Simulation summary

formula, symmetry, system, functional, remark, result
"(Mg, Sb) co-doped TiO₂ in the α-PbO₂ structure (4 Mg and 8 Sb on Ti sites per 12 f.u.)", -, "minimum-energy configuration among those examined, no residual stress, sp. gr. P-1", r²SCAN+rVV10, not checked against measurements; the α-PbO2-type cell's phonons weren't tested, average bond length dav of Sb 1.987 Å; effective coordination number of Sb 5.8; average bond length dav of Mg 2.067 Å; effective coordination number of Mg 5.9
wurtzite BeO, P63mc, interstitial Ta, r²SCAN with HSE06 band edges, "a lower state may be missing; not converged with the cell's size; spin-orbit coupling matters here, and is left out; less sure for a partly filled d or f shell; the host's gap may be too narrow", E(-1/-2) - E_VBM 7.96 eV; E_CBM - E(-1/-2) 1.61 eV
aqueous cleavage of the Si-N bond of Si(SiH3)2(NH2)-NHSiH3 (a cluster model of silicon-rich nitride) by water (helped by H3PO4), -, "associative attack at 1 molar etchant, with 3 more water molecules included explicitly", ωB97M-V/SMD//B3LYP-D4, this method missed its lab check, "electronic energy of the reactant complex relative to the isolated reactants -67.0 kJ mol⁻¹; electronic energy of the first intermediate (adduct) relative to the separated reactants -82.5 kJ mol⁻¹; Eel(TS2, H transfer) − Eel(separated reactants) -66.1 kJ mol⁻¹; electronic energy of the second reaction intermediate (adduct) measured from the reactants at infinite separation -107.4 kJ mol⁻¹; E_elec of the Si–O bond-forming transition state TS3 relative to the sum of the isolated reactant energies -73.0 kJ mol⁻¹; electronic energy of the third intermediate (an adduct) with respect to the isolated reactants -85.5 kJ mol⁻¹"
hydrogenated amorphous carbon with 36 atomic percent hydrogen (simulated as C₉₆H₅₄), -, "reaction C=C + HBr → C(Br)-CH of one molecule with one C=C bond, at one 1.34 Å bond picked as typical, with the attacked C bonded to 1 H and 2 C, and the double bond's other C to 3 C at angles of 114° and 123° to the bond, before the molecule comes", r²SCAN+rVV10, the glass is a bond-switching model, net Bader charge of the carbon atom under attack 0.10 e; q_Bader of the double bond's other C -0.17 e